Calculated properties

With ωB97M-V/SMD//B3LYP-D4 with no outer waters, we obtain for the uncharged aqueous species [Y(C6H4O2)(OH)(H2O)5] (dodecahedral, singlet, ligand bound by 2 phenolic O; ligand, in any protonation state: catecholate) a lowest Wiberg bond order from Y to the ligand's phenolic O of 0.47, a highest Wiberg bond order from Y to the ligand's phenolic O of 0.50, a Wiberg bond order from Y to hydroxide of 0.54, a lowest Wiberg bond order from Y to water of 0.19 and a highest Wiberg bond order from Y to water of 0.27.